Simulation summary

Q: What does r2SCAN+rVV10 give for CuS2 (Pa-3)?
A: The field gradient Vzz (Cu) is 0.35 ×10²¹ V/m², the field gradient's asymmetry (Cu) is 0.00, the quadrupole coupling size (Cu) is 1.89 MHz, the highest NQR line (Cu) is 0.943 MHz, the field gradient Vzz (S) is 17.7 ×10²¹ V/m² and the field gradient's asymmetry (S) is 0.00.

Task: estimate the r2SCAN result for Ti5In2Al (I4/mmm, no. 139).
Answer: electrons per atom (filled shells, Al 3p) 2.6 and band centre from the Fermi level (filled shells, Al 3p) -2.40 eV

Q: What does r2SCAN+rVV10 give for SrCaCuZn (R3m, no. 160)?
A: The mean Bader basin volume (Sr) is 29.8 Å³, the mean Bader basin volume (Ca) is 30.2 Å³, the mean Bader basin volume (Cu) is 28.9 Å³ and the mean Bader basin volume (Zn) is 29.9 Å³.

Task: estimate the r2SCAN result for Nb2O2(Se2O5)(SeO3)2 (Pc, no. 7).
Answer: elastic constant (C46) -5.8 GPa

Task: estimate the r2SCAN+rVV10 result for Li4SmY3Te8 (R-3m).
Answer: mean electron effective mass 0.42 electron masses

Q: What does r2SCAN+rVV10 shifted to the HSE06 gap give for KSr2InBr6 (R3, no. 146)?
A: The refractive index at long wavelengths is 1.78, the electronic permittivity is 3.18, the refractive index at 589 nm is 1.83, the birefringence at long wavelengths is 0.022, the birefringence at 589 nm is 0.024 and the Abbe number is 22.

Q: What does r2SCAN give for Na3Mn2CrS6 (C2/m, no. 12)?
A: The nearest neighbours (Mn–S) is 2.38 Å, the nearest neighbours (Cr–S) is 2.41 Å and the nearest neighbours (Na–S) is 2.79 Å.

Task: estimate the HSE06 result for Eu2Cu(SO4)2(OH)4 (P21/c).
Answer: calculated least direct gap 1.46 eV